First-principles data

Nb3Te (space group Pm-3n), I_Te, 1 in 8
functional: r²SCAN
electronic DOS in a window of about ±0.4 eV centered on the Fermi energy: 0.517 states/eV per atom

Mg3Co4Si4 (space group I-43m), Zn substituting for Mg, 1 in 12
functional: r²SCAN
electronic DOS in a window of about ±0.4 eV centered on the Fermi energy: 0.399 states/eV per atom

HfCrPt6 (space group P4/mmm), Nb substituting for Hf, 1 in 4
functional: MS-PBEl
electronic DOS in a window of about ±0.4 eV centered on the Fermi energy: 0.752 states/eV per atom
spin polarisation of the electronic states near the Fermi level: 47.48 %
cell spin magnetic moment: 12.89 Bohr magnetons
maximum spin magnetic moment on a single atom: 3.267 Bohr magnetons

LaPt3Sn (space group P2), Bi_Sn, 1 in 6
functional: SCAN+rVV10
electronic DOS in a window of about ±0.4 eV centered on the Fermi energy: 0.392 states/eV per atom